Computed values

Sr2BN2Br [R-3m], -1% biaxial strain in the (0001) plane
functional: PET-OMat-S (machine-learned potential)
E<sub>strained</sub> − E<sub>unstrained</sub>: 1.335 meV/atom
mean in-plane stress σ<sub>∥</sub> (positive = tensile): -0.947 GPa

AlSb, -4.5% biaxial strain in the (001) plane
functional: SevenNet-l3i5+D3(BJ) (machine-learned potential)
E<sub>strained</sub> − E<sub>unstrained</sub>: 18.64 meV/atom
mean in-plane stress σ<sub>∥</sub> (positive = tensile): -2.347 GPa

In<sub>6</sub>As<sub>5</sub>N [P31m, #157], -2.4% biaxial strain in the (0001) plane
functional: LDA
E<sub>strained</sub> − E<sub>unstrained</sub>: 12.79 meV/atom
mean in-plane stress σ<sub>∥</sub> (positive = tensile): -3.542 GPa

Be<sub>3</sub>B<sub>2</sub>O<sub>6</sub> [P4<sub>2</sub>/mnm, #136], -3% uniaxial strain along [100]
functional: PET-OMat-S+D3(BJ) (machine-learned potential)
E<sub>strained</sub> − E<sub>unstrained</sub>: 4.677 meV/atom
uniaxial tensile stress (negative in compression): -7.442 GPa

Co<sub>2</sub>Mo [Fd-3m, #227], +2.4% biaxial strain in the (001) plane
functional: PET-OMat-S (machine-learned potential)
E<sub>strained</sub> − E<sub>unstrained</sub>: 16.11 meV/atom
mean in-plane stress σ<sub>∥</sub> (positive = tensile): 8.624 GPa

GaAlSb2 [Cm], +1.6% biaxial strain in the (001) plane
functional: PET-MAD-S 1.6 (machine-learned potential)
E<sub>strained</sub> − E<sub>unstrained</sub>: 4.187 meV/atom
mean in-plane stress σ<sub>∥</sub> (positive = tensile): 1.450 GPa

BaSrZr2O6 [Pmm2], +3% uniaxial strain along [001]
functional: MACE-MPA-0 (machine-learned potential)
E<sub>strained</sub> − E<sub>unstrained</sub>: 5.956 meV/atom
uniaxial tensile stress (negative in compression): 3.542 GPa

ZnCo<sub>3</sub>F<sub>8</sub> [P2/m, #10], +3% uniaxial strain along [010], other dimensions held
functional: PET-OMat-S (machine-learned potential)
E<sub>strained</sub> − E<sub>unstrained</sub>: 5.845 meV/atom
uniaxial tensile stress (negative in compression): 4.988 GPa

W2MoO9 [Cmmm], +2% uniaxial strain along [100]
functional: PET-OMat-S (machine-learned potential)
E<sub>strained</sub> − E<sub>unstrained</sub>: 6.409 meV/atom
uniaxial tensile stress (negative in compression): 6.527 GPa

NbTi<sub>4</sub>N<sub>5</sub> [I4/m, #87], -1.5% biaxial strain in the (001) plane
functional: r2SCAN
E<sub>strained</sub> − E<sub>unstrained</sub>: 10.51 meV/atom
mean in-plane stress σ<sub>∥</sub> (positive = tensile): -11.61 GPa

ScInN2 [Cm], -1.2% uniaxial strain along [100]
functional: PET-OMAD-S (machine-learned potential)
E<sub>strained</sub> − E<sub>unstrained</sub>: 1.255 meV/atom
uniaxial tensile stress (negative in compression): -2.844 GPa

GeSiO<sub>4</sub> [P-42<sub>1</sub>m, #113], +1% biaxial strain in the (001) plane
functional: CHGNet 0.3.0 (machine-learned potential)
E<sub>strained</sub> − E<sub>unstrained</sub>: 2.055 meV/atom
mean in-plane stress σ<sub>∥</sub> (positive = tensile): 3.825 GPa